Simulation summary

formula & system & functional & remark & result \\
\hline
one Li atom on free-standing pristine monolayer 1H-WS2 & where it lands, in a periodic sheet of 81 atoms & HSE06+rVV10 on r²SCAN+rVV10 geometries & the spin state depends on the k-mesh & highest filled level relative to the vacuum (on the atom's side) -3.62 eV; lowest empty level relative to the vacuum (on the atom's side) -3.36 eV \\
one Au atom on free-standing pristine monolayer 1T-SnS2 & where it lands, in a periodic sheet of 48 atoms & HSE06+rVV10 on r²SCAN+rVV10 geometries & the spin state depends on the k-mesh & highest filled level relative to the vacuum (on the atom's side) -5.55 eV; lowest empty level relative to the vacuum (on the atom's side) -5.08 eV \\
one Pd atom on free-standing monolayer 1H-MoS2 with two S vacancies, one in each face and as close as they can be, at 6% biaxial tension & where it lands, in a periodic sheet of 79 atoms & HSE06+rVV10 on r²SCAN+rVV10 geometries & - & highest filled level relative to the vacuum (on the atom's side) -6.01 eV; lowest empty level relative to the vacuum (on the atom's side) -5.39 eV \\
free-standing monolayer 1H-MoS2 with one S vacancy in the upper face, at 4% biaxial tension & in a periodic sheet of 80 atoms & HSE06+rVV10 on r²SCAN+rVV10 geometries & - & highest filled level relative to the vacuum (upper face) -6.14 eV; lowest empty level relative to the vacuum (upper face) -5.01 eV \\
Mo adatom on a free-standing 1H-MoS$_{2}$ monolayer with two neighbouring V_S2 column vacancies, top and bottom S missing in each & adsorption minimum, periodically repeated 77-atom sheet & HSE06+rVV10 on r²SCAN+rVV10 geometries & - & highest filled level relative to the vacuum (on the atom's side) -5.75 eV; lowest empty level relative to the vacuum (on the atom's side) -4.76 eV \\
one Sn adatom on free-standing monolayer h-BN with a four-atom hole (one N and its three neighbours) whose 6 rim atoms are replaced by O & adsorption minimum, periodically repeated 68-atom sheet & HSE06+rVV10 on r²SCAN+rVV10 geometries & - & highest filled level relative to the vacuum (on the atom's side) -3.94 eV; lowest empty level relative to the vacuum (on the atom's side) -2.07 eV \\
single Zr atom on freestanding pristine monolayer 1H-MoS$_{2}$ & adsorption minimum, periodically repeated 81-atom sheet & HSE06+rVV10 on r²SCAN+rVV10 geometries & - & highest filled level relative to the vacuum (on the atom's side) -4.71 eV; lowest empty level relative to the vacuum (on the atom's side) -3.72 eV \\
one Cu atom on free-standing monolayer 1H-WS2 with two S vacancies, one in each face and as close as they can be & where it lands, in a periodic sheet of 79 atoms & r²SCAN+rVV10 & - & highest filled level relative to the vacuum (on the atom's side) -4.81 eV; lowest empty level relative to the vacuum (on the atom's side) -4.39 eV \\
Mn single atom on defective free-standing 1H-WSe$_{2}$ monolayer with one missing W atom & landing site when arriving from above, periodic 80-atom sheet & HSE06+rVV10 on r²SCAN+rVV10 geometries & - & highest filled level relative to the vacuum (on the atom's side) -5.14 eV; lowest empty level relative to the vacuum (on the atom's side) -4.27 eV \\
lone Mg atom on a substrate-free h-BN monolayer having a single vacancy at an B site & adsorption minimum, periodically repeated 71-atom sheet & r²SCAN+rVV10 & - & highest filled level relative to the vacuum (on the atom's side) -5.05 eV; lowest empty level relative to the vacuum (on the atom's side) -4.81 eV \\
one Au atom on free-standing monolayer InSe with one Se vacancy in the upper face & where it lands from above, in a periodic sheet of 63 atoms & HSE06+rVV10 on r²SCAN+rVV10 geometries & - & highest filled level relative to the vacuum (on the atom's side) -4.90 eV; lowest empty level relative to the vacuum (on the atom's side) -4.17 eV \\
one Pt atom on free-standing monolayer h-BN with a divacancy & where it lands, in a periodic sheet of 70 atoms & HSE06+rVV10 on r²SCAN+rVV10 geometries & - & highest filled level relative to the vacuum (on the atom's side) -6.17 eV; lowest empty level relative to the vacuum (on the atom's side) -4.11 eV \\
one Ir atom adsorbed on 2% biaxially tensile-strained free-standing monolayer h-BN with a single B vacancy & adsorption minimum, periodically repeated 71-atom sheet & r²SCAN+rVV10 & - & highest filled level relative to the vacuum (on the atom's side) -5.04 eV; lowest empty level relative to the vacuum (on the atom's side) -2.70 eV \\
one Pd atom on defect-free freestanding single-layer InSe & adsorption minimum, periodically repeated 64-atom sheet & HSE06+rVV10 on r²SCAN+rVV10 geometries & - & highest filled level relative to the vacuum (on the atom's side) -6.42 eV; lowest empty level relative to the vacuum (on the atom's side) -4.19 eV \\
one Re atom on free-standing monolayer h-BN with a four-atom hole (one N and its three neighbours) whose 6 rim atoms are replaced by O & where it lands, in a periodic sheet of 68 atoms & HSE06+rVV10 on r²SCAN+rVV10 geometries & - & highest filled level relative to the vacuum (on the atom's side) -4.21 eV; lowest empty level relative to the vacuum (on the atom's side) -1.61 eV \\
lone ruthenium atom on a free-standing one-layer 1T-PtSe$_{2}$ membrane with two Se vacancies, one in each face and as near each other as possible & adsorption minimum, periodically repeated 46-atom sheet & HSE06+rVV10 on r²SCAN+rVV10 geometries & - & highest filled level relative to the vacuum (on the atom's side) -5.67 eV; lowest empty level relative to the vacuum (on the atom's side) -4.54 eV \\
single Hf atom on freestanding pristine monolayer 1H-MoSe$_{2}$ & adsorption minimum, periodically repeated 81-atom sheet & r²SCAN+rVV10 & - & highest filled level relative to the vacuum (on the atom's side) -4.17 eV; lowest empty level relative to the vacuum (on the atom's side) -3.82 eV \\
one cobalt atom on a suspended hexagonal BN single layer with a four-atom nanopore centred on a missing B site, its three neighbours also missing & adsorption minimum, periodically repeated 68-atom sheet & HSE06+rVV10 on r²SCAN+rVV10 geometries & - & highest filled level relative to the vacuum (on the atom's side) -4.37 eV; lowest empty level relative to the vacuum (on the atom's side) -1.94 eV \\
lone silver atom on a free-standing one-layer 1T-HfSe$_{2}$ membrane with two Se vacancies, one in each face and as near each other as possible & adsorption minimum, periodically repeated 46-atom sheet & HSE06+rVV10 on r²SCAN+rVV10 geometries & the spin state depends on the k-mesh & highest filled level relative to the vacuum (on the atom's side) -4.86 eV; lowest empty level relative to the vacuum (on the atom's side) -4.59 eV \\
one W atom on suspended single-layer h-BN with a 21.8° tilt GB made of 5-7 rings, N-N bonded & landing site when arriving from above, periodic 96-atom sheet & HSE06+rVV10 on r²SCAN+rVV10 geometries & the cell has a second, opposite boundary & highest filled level relative to the vacuum (on the atom's side) -4.34 eV; lowest empty level relative to the vacuum (on the atom's side) -2.31 eV \\
single W atom on freestanding monolayer 1H-MoS$_{2}$ with one Mo and its six coordinating S atoms removed & adsorption minimum, periodically repeated 74-atom sheet & HSE06+rVV10 on r²SCAN+rVV10 geometries & - & highest filled level relative to the vacuum (on the atom's side) -6.08 eV; lowest empty level relative to the vacuum (on the atom's side) -5.35 eV \\
isolated Mg atom on defective free-standing ML GaSe (one V_Se, upper face) & landing site when arriving from above, periodic 63-atom sheet & r²SCAN+rVV10 & - & highest filled level relative to the vacuum (on the atom's side) -4.85 eV; lowest empty level relative to the vacuum (on the atom's side) -3.75 eV \\
Li/1H-WSe$_{2}$ monolayer with one upper-face Se monovacancy (one Li atom, no substrate) & landing site when arriving from above, periodic 80-atom sheet & HSE06+rVV10 on r²SCAN+rVV10 geometries & - & highest filled level relative to the vacuum (on the atom's side) -4.75 eV; lowest empty level relative to the vacuum (on the atom's side) -3.66 eV \\
one Ti atom on suspended single-layer h-BN with a 21.8° tilt GB made of 5-7 rings, B-B bonded & landing site when arriving from above, periodic 96-atom sheet & HSE06+rVV10 on r²SCAN+rVV10 geometries & the cell has a second, opposite boundary & highest filled level relative to the vacuum (on the atom's side) -3.68 eV; lowest empty level relative to the vacuum (on the atom's side) -2.30 eV \\